Computed values

Task: estimate the DFT (PBEsol) result for Co1 In2 Ni2 in I4mm, no. 107.
Answer: energy of formation 0.0 eV/atom

Task: estimate the DFT (r2SCAN) result for Co3 Mn2 Sn1 in P3̄m1, no. 164.
Answer: energy of formation -0.2 eV/atom

Q: What does rev-vdW-DF2 give for S9 Sb8 in R3̄m, no. 166?
A: The energy of formation is -0.3 eV/atom.

Task: estimate the BLYP result for ordered AlAs₀.₂₅Sb₀.₇₅ in R3m, no. 160.
Answer: energy of formation -0.5 eV/atom

Task: estimate the PET-MAD-S 1.6 (machine-learned potential) result for ordered GaTe₀.₅Se₀.₅ in Ima2, no. 46.
Answer: energy of formation -0.4 eV/atom

Task: estimate the hybrid DFT (HSE06) result for perovskite cesium cadmium fluoride.
Answer: energy of formation -2.6 eV/atom

Q: What does DFT (PBEsol) give for C1 Co1 Fe2 La1 in P4/mmm, no. 123?
A: The energy of formation is 0.1 eV/atom.

Q: What does DFT (r2SCAN) give for Mn2 Sn1 in P6̄2m, no. 189 (remark: doubtful: it includes the strain energy of another functional's geometry)?
A: The energy of formation is 0.1 eV/atom.

Q: What does hybrid DFT (HSE06) give for Cu2 F7 Zn2 in C2/m, no. 12 (remark: doubtful: it includes the strain energy of another functional's geometry)?
A: The energy of formation is -2.0 eV/atom.

Q: What does DFT (PBEsol) give for BaYPdNiO5 in P4mm?
A: The energy of formation is -2.0 eV/atom.

Q: What does RPA@PBEsol give for Al3 Co4 Cr1 in P4/mmm, no. 123 (remark: doubtful: it includes the strain energy of another functional's geometry)?
A: The energy of formation is -0.3 eV/atom.

Task: estimate the DFT (PBEsol) result for Cr1 K1 Li1 O4 in I4̄, no. 82.
Answer: energy of formation -2.0 eV/atom